Calculations on a single Ir adatom on Si(100)-(2×1), with one OH and one H on each dimer, and every OH on the same side of the row (including any reaction with the surface) with rev-vdW-DF2 (remark: the same calculation in r2SCAN+rVV10 missed its lab check; an atom lies within the surface; it reacts with the surface, and a lower structure may well be missing) yield a binding energy relative to the free atom (positive = bound) of 6.17 eV.
With GGA-PBEsol, we obtain for a single Ta adatom on Ru(0001), with a full layer of H in fcc hollows (including any reaction with the surface) (remark: the same calculation in r2SCAN+rVV10 missed its lab check; it reacts with the surface, and a lower structure may well be missing) a binding energy relative to the free atom (positive = bound) of 7.16 eV.